HSE06 on r2SCAN geometries run on a-InGaZnO4 (cooling rate 270 K/ps), H atom (neighbours Ga at 1.62 Å (which has 3 O), Zn at 2.09 Å (3 O), In at 2.30 Å (5 O); nearest O at 2.63 and 2.71 Å) at an O vacancy holding one H (charge 0; as H on metal; the missing O was bonded to 2 In, 1 Ga and 1 Zn; nearest metals Ga at 1.8 Å, Zn at 2.0 Å, In at 2.3 Å, In at 3.6 Å and In at 3.7 Å) (remark: not checked against measurements; a learned potential made the glass; this form is never the stable one in HSE06) finished: isotropic ¹H hyperfine coupling = 3.0 MHz, principal ¹H hyperfine value (smallest in size) = 2.1 MHz, principal ¹H hyperfine value (middle in size) = 2.4 MHz, principal ¹H hyperfine value (largest in size) = 4.5 MHz